AlGa3P3As in Pm, monoclinic / DFT-LDA / V/N 20.3 Å³ per atom
InGa2Al2As5 in Imm2 / DFT-LDA / V/N 23.2 Å³ per atom
MgCd3Se4 in P-43m, cubic / r2SCAN meta-GGA / V/N 28.2 Å³ per atom
ZrPdP in P-62m, hexagonal / vdW-DF2 / V/N 17.6 Å³ per atom
Cs2Al2As2S in C2/m, monoclinic, external pressure of 4 GPa / PET-OMat-S (machine-learned potential) / V/N 27.0 Å³ per atom
PCl3 in P63, hexagonal, external pressure of 1 GPa / PET-MAD-S 1.6+D3(BJ) (machine-learned potential) / V/N 26.5 Å³ per atom
V5Cu in Cmmm, orthorhombic / DFT (PBEsol) / V/N 12.7 Å³ per atom
Rb3As in Fm-3m, cubic / HSE06 hybrid DFT / V/N 38.7 Å³ per atom